r2SCAN+U gives dysprosium nickel platinum oxide (DyNiPtO4) (space group P-1) (remark: 4f moments left out) a highest magnetic moment on any atom of 1.63 μB, a volume magnetization μ_0M of 0.04 T and an unsigned degree of spin polarisation at E_F of 2 %.
a photovoltaic cell's simulation (drift-diffusion, with HSE06's gap and carriers and r2SCAN+rVV10's spectrum) gives silver zinc indium selenide (AgZn2InSe4) (space group I-42m) (light: sun, lifetime: 1, gap: HSE06, bands: hse06) a solar cell efficiency of 19.0 %, an open-circuit photovoltage under sunlight of 0.81 V, an I_sc per watt of incident sunlight of 298 mA/W and a solar cell fill factor in sunlight of 78 %.